First-principles data

| compound | symmetry | system | theory | remark | result |
|---|---|---|---|---|---|
| rock-salt TiC | Fm-3m | Cl substituting for C, 1 in 27 | DFT-PBEsol | - | density of states within about 0.4 eV of the Fermi energy 0.201 states/eV per atom |
| monoclinic ordered InP0.4Sb0.6 | Cm | neutral phosphorus vacancy (VP) (site 1 of 2), 40-atom cell, chemical potentials of the pure elements | PET-OMat-S (machine-learned potential) | - | defect formation energy 1.65 eV |
| GaAl4As2Sb3 | I-4m2 | Zn substituting for Ga, 1 in 5 | DFT-HSE06 | - | ΔE_sub 0.84 eV |
| orthorhombic ordered BaSe0.5Te0.5(010) surface | Pmmn | 6.8 Å thick | DFT-r2SCAN | - | E_vac − E_CBM 2.11 eV |
| orthorhombic CoIr(001) surface | Pnma | 10.3 Å thick | PBEsol+DMFT | - | largest persistent d-electron local moment in the paramagnet 1.451 μB; largest unscreened (instantaneous) d-shell local moment 1.845 μB; quasiparticle mass enhancement factor m*/mb 2.414 |
| tetragonal InSc6N7 | I4/mmm | - | DFT-PBEsol | - | arithmetic mean of the Voigt and Reuss shear moduli 149.7 GPa; Hill-averaged Young's modulus 361.7 GPa; C11 420.9 GPa; C12 91.74 GPa; C13 113.7 GPa |
| tetragonal SnRh6Hf | P4/mmm | bismuth substitutional on tin (BiSn), substitution level 1/4 | DFT-r2SCAN | - | a 3.933 Å; lattice parameter c 7.854 Å; ⟨dNN⟩ (dopant site, 12-fold coordination) 2.816 Å; relative change in volume per atom 0.724 % |
| tetragonal In2Pt9Mo | P4/mmm | neutral platinum vacancy (VPt) (site 2 of 4), 24-atom cell, chemical potentials of the pure elements | optB88-vdW | doubtful: it includes the strain energy of another functional's geometry | defect formation energy 0.46 eV |
| tetragonal ScCaSe2(100) surface | P4/nmm | 9.9 Å thick | vdW-DF3-opt2 | doubtful: it includes the strain energy of another functional's geometry | surface energy σ 0.95 J m⁻² |
| hexagonal Hg2U(10-10) surface | P6/mmm | 4.4 Å thick | DFT-r2SCAN | - | density of states within about 0.2 eV of the Fermi energy 1.168 states/eV per atom; spin polarisation near the Fermi level 11.04 %; highest spin moment of any atom 3.377 μB |
| orthorhombic Pt5Rh(100) surface | Cmmm | 5.8 Å thick | DFT-HSE06 | doubtful: it includes the strain energy of another functional's geometry | surface energy σ 2.06 J m⁻² |
| hexagonal Ni3HfGe2 | P6_3/mmc | neutral hafnium vacancy (VHf), 36-atom cell, chemical potentials of the pure elements | DFT-r2SCAN | - | defect formation energy 3.08 eV |
| MgRhSi2 | Cmcm | (010) surface, 4.5 Å film | DFT-PBEsol | - | density of states within about 0.2 eV of the Fermi energy 0.741 states/eV per atom |
| trigonal SnNbS3Se | P3m1 | lead substitutional on tin (PbSn) (next to 6 S), substitution level 1/6 | rVV10 | - | density of states within about 0.4 eV of the Fermi energy 0.426 states/eV per atom |
| tetragonal uranium nitride chloride (UNCl) | P4/nmm | (100) slab, 11.4 Å thick | DFT-PBEsol | doubtful | density of states within about 0.2 eV of the Fermi energy 1.828 states/eV per atom; spin polarisation near the Fermi level 99.73 % |
| orthorhombic AlAg5 | Pmmn | silicon substitutional on aluminum (SiAl), substitution level 1/4 | HISS | - | density of states within about 0.4 eV of the Fermi energy 0.237 states/eV per atom |
| orthorhombic calcium fluoride (CaF2) | Pnma | neutral native fluorine interstitial (F_i), cell size N_atoms = 48 | DFT-PBEsol | - | cell spin magnetic moment 1 μB; highest spin moment of any atom 0.447 μB |
| Fe4Ge | - | slab cut parallel to the (110) plane, approximately 9 Å thick, with Co on the outermost Fe sites | HSEsol | - | density of states within about 0.2 eV of the Fermi energy 0.342 states/eV per atom; spin polarisation near the Fermi level -11.67 %; highest spin moment of any atom 3.115 μB |
| orthorhombic ordered Sn0.5Si1.5GeC(110) surface | Fmm2 | 12.3 Å thick | DFT-PBEsol | - | E_vac − E_CBM 4.43 eV |
| NbW2MoTe8 | Pmm2 | Sb substituting for Te (next to 1 Nb and 2 W), 1 in 16 | r2SCAN+rVV10 | - | density of states within about 0.4 eV of the Fermi energy 0.351 states/eV per atom |
| triclinic Pb3ZnS4 | P-1 | - | DFT-PBEsol | - | atomic volume 23.3 Å³ per atom |
| Mg3RhPt2 | P-3m1 | (10-10) surface, 7.6 Å film | DFT-r2SCAN | - | calculated band gap 0.00 eV |
| cubic In2Y6NO | Fm-3m | neutral yttrium vacancy (VY), 40-atom cell, chemical potentials of the pure elements | SOGGA | doubtful: it includes the strain energy of another functional's geometry | defect formation energy 2.04 eV |
| orthorhombic In3As2Sb(110) surface | Cmc2_1 | 8.6 Å thick | HISS+SOC | doubtful: it includes the strain energy of another functional's geometry | surface energy σ 0.47 J m⁻² |